Formula	System	Theory	Remark	log10[uptake rate on W(110) / uptake rate on Si$_{3}$N$_{4}$] at 150 °C	log10[uptake rate on W(110) / uptake rate on Si$_{3}$N$_{4}$] at 250 °C	log10[uptake rate on W(110) / uptake rate on Si$_{3}$N$_{4}$] at 350 °C
bare W(110) versus amorphous Si$_{3}$N$_{4}$ with surface densities of 4.3 nm⁻² NH$_{2}$ and 4.3 nm⁻² NH	initial uptake of bis(cyclopentadienyl)dimethylhafnium after the inhibitor acetylacetone (enol) (100 Pa; a full layer wherever it stays), precursor partial pressure 10 Pa	transition-state theory on rev-vdW-DF2//r²SCAN+rVV10 (no better than guessing on published processes)	this method missed its lab check on sticking probabilities; first steps on ideal surfaces, not a film's selectivity; one patch of a glass that a learned potential made; the slab has a lower form; this approach missed its lab check on selectivity; uptake on W(110) is rough	-18.4	-15.0	-12.9